Task: estimate the r2SCAN+rVV10 result for the reaction Si-C + HBr → Si-Br + H-C of one molecule with one Si-C bond in amorphous SiCN:H dielectric whose H atomic fraction is 39% (represented by Si₃₆N₂₂C₂₈H₅₄) (at one 1.87 Å bond picked as typical, with the attacked Si bonded to 1 N and 3 C, and the leaving C to 2 H and 2 Si at angles of 105°, 113° and 117° to the bond) (remark: the glass is a bond-switching model).
Answer: zero-point correction to the energy of the molecule beside the bond before it reacts (relative to the free gas and the empty glass) 0.03 eV and zero-point correction to the reaction energy (from the free gas and the empty glass) 0.17 eV